Computed values

| formula | symmetry | case | theory | remark | formation energy [eV per atom] |
|---|---|---|---|---|---|
| Ga2AlN3 (gallium aluminum nitride) | P3m1, No. 156 | P3m1 order with 17% unlike pairs | PBE | doubtful: it includes the strain energy of another functional's geometry | -0.8 |